4H-silicon carbide (space group P6_3mc, hexagonal), vanadium-on-silicon substitution paired with a scandium-on-silicon substitution, Si_k–Si_k site pair, M(q = +1) = 1 μ_B, M(q = 0) = 0 μ_B, with the q = 0 state metastable
functional: hybrid DFT (HSE06)
remark: the carrier changes its orbital on the way; such barriers missed their lab check, and real ones can be far lower
classical capture barrier from the configuration-coordinate curves (hole capture at charge 0): 0.06 eV
Marcus capture barrier (hole capture at charge 0): 0.06 eV

HfZrO4 (HZO) (space group Pc, monoclinic), N_i center, spin-polarized, total moment 1 μB at charge state +2 and 0 μB at charge state +1, not the lowest-energy structure but a metastable one at charge state +1
functional: hybrid DFT (HSE06)
remark: from an extrapolated curve; such barriers missed their lab check, and real ones can be far lower
classical capture barrier from the configuration-coordinate curves (electron capture at charge +2): 0.99 eV

diamond cubic Si (space group Fd-3m), Zn on Si's site next to interstitial C, net spin 0 μB at charge 0 and 1 μB at charge -1, in a metastable form at charge -1
functional: DD-r2SCAN
remark: it has rearranged away from the named sites; the same atoms are lower as another defect; such barriers missed their lab check, and real ones can be far lower
classical capture barrier from the configuration-coordinate curves (electron capture at charge 0): 0.02 eV
Marcus capture barrier (electron capture at charge 0): 0.02 eV

cassiterite (tin dioxide), Zn_Sn center, spin-polarized, total moment 1 μB at charge state -1 and 0 μB at charge state -2
functional: DFT (r2SCAN)
remark: such barriers missed their lab check, and real ones can be far lower
classical capture barrier from the configuration-coordinate curves (electron capture at charge -1): 0.14 eV

corundum (alumina), H_i-Mg_Al associate, spin-polarized, total moment 1 μB at charge state +1 and 0 μB at charge state 0, not the lowest-energy structure but a metastable one at charge state +1
functional: DD-r2SCAN
remark: one charge is never the lowest (negative U); from an extrapolated curve; such barriers missed their lab check, and real ones can be far lower
classical capture barrier from the configuration-coordinate curves (hole capture at charge 0): 0.02 eV
Marcus capture barrier (hole capture at charge 0): 0.03 eV

MgO (magnesium oxide), Cu_Mg center, spin-polarized, total moment 2 μB at charge state +1 and 1 μB at charge state 0
functional: HISS
remark: such barriers missed their lab check, and real ones can be far lower
classical capture barrier from the configuration-coordinate curves (hole capture at charge 0): 0.04 eV
Marcus capture barrier (hole capture at charge 0): 0.02 eV

monoclinic zirconia, Ba_Zr center, spin-polarized, total moment 2 μB at charge state +2 and 1 μB at charge state +1
functional: hybrid DFT (HSE06)
remark: the same atoms are lower as another defect; the carrier changes its orbital on the way; from an extrapolated curve; such barriers missed their lab check, and real ones can be far lower
classical capture barrier from the configuration-coordinate curves (electron capture at charge +2): 1.78 eV
Marcus capture barrier (electron capture at charge +2): 2.15 eV

rutile TiO2 (space group P42/mnm), vacancy of Ti, net spin 0 μB at charge -2 and 1 μB at charge -3, in a metastable form at charge -3
functional: hybrid DFT (HSE06)
remark: one charge is never the lowest (negative U); an unsure charge correction; depends on the cell's size; the host also self-traps holes; such barriers missed their lab check, and real ones can be far lower
classical capture barrier from the configuration-coordinate curves (hole capture at charge -3): 1.35 eV

monoclinic hafnium oxide (space group P2_1/c, monoclinic), H_i-Nb_Hf associate, spin-polarized, total moment 1 μB at charge state +1 and 0 μB at charge state 0, not the lowest-energy structure but a metastable one at charge state +1
functional: HISS
remark: a lower electronic state was found; one vibration describes it poorly; the host also self-traps holes; such barriers missed their lab check, and real ones can be far lower
classical capture barrier from the configuration-coordinate curves (hole capture at charge 0): 0.41 eV
Marcus capture barrier (hole capture at charge 0): 0.21 eV

hexagonal lanthanum oxide (space group P-3m1, trigonal), C_O center, spin-polarized, total moment 0 μB at charge state +4 and 1 μB at charge state +3, not the lowest-energy structure but a metastable one at charge state +3
functional: hybrid DFT (HSE06)
remark: it has rearranged away from the named sites; one charge is never the lowest (negative U); an unsure charge correction; from an extrapolated curve; such barriers missed their lab check, and real ones can be far lower
classical capture barrier from the configuration-coordinate curves (electron capture at charge +4): 0.10 eV

wurtzite AlN (space group P63mc), interstitial O, net spin 1 μB at charge -1 and 0 μB at charge -2, in a metastable form at charge -2
functional: hybrid DFT (HSE06)
remark: one charge is never the lowest (negative U); one vibration describes it poorly; such barriers missed their lab check, and real ones can be far lower
classical capture barrier from the configuration-coordinate curves (electron capture at charge -1): 0.10 eV
Marcus capture barrier (electron capture at charge -1): 0.12 eV
classical capture barrier from the configuration-coordinate curves (hole capture at charge -2): 1.45 eV
Marcus capture barrier (hole capture at charge -2): 0.29 eV

β-Ga2O3 (space group C2/m), Au on Ga's site, on the Ga site with 6 O neighbours at a mean 2.00 Å, net spin 0 μB at charge +2 and 1 μB at charge +1
functional: DFT (r2SCAN)
remark: from an extrapolated curve; such barriers missed their lab check, and real ones can be far lower
classical capture barrier from the configuration-coordinate curves (electron capture at charge +2): 0.47 eV